We ran HSE on Ga<sub>Si</sub> in beta-silicon nitride (charge 0, spin 1/2, about Cs symmetry, nucleus: Si with 4 N at 1.69 to 1.75 Å, 4.45 Å from the atom with the most spin, mean of 2 alike) and found that its integrated spin magnetization in the atom's Voronoi volume is 0.000 electrons. We ran DD-PBE0 on HSE06 geometries on Cr<sub>Si</sub> in c-silicon (charge -1, spin 3/2, about C3v symmetry, nucleus: Si with 4 Si at 2.36 Å, 5.95 Å from the atom with the most spin, mean of 6 alike) and found that its integrated spin magnetization in the atom's Voronoi volume is -0.011 electrons. When Cr<sub>Hf</sub> in monoclinic hafnium oxide (charge -1, spin 3/2, about C1 symmetry, nucleus: Cr with 6 O at 1.92 to 2.23 Å, part of the defect and with the most spin) is calculated with PBEsol on HSE06 geometries, the integrated spin magnetization in the atom's Voronoi volume is 2.810 electrons. We ran PBEsol on HSE06 geometries on the V<sub>C</sub>–V<sub>C</sub> complex in 4H-silicon carbide (P6<sub>3</sub>mc) (4H polytype, charge -1, spin 1/2, on the quasi-cubic site of C and the quasi-cubic site of C, about C1 symmetry, nucleus: Si with 4 C at 1.88 to 1.89 Å, 3.05 Å from the atom with the most spin) and found that its integrated spin magnetization in the atom's Voronoi volume is 0.018 electrons.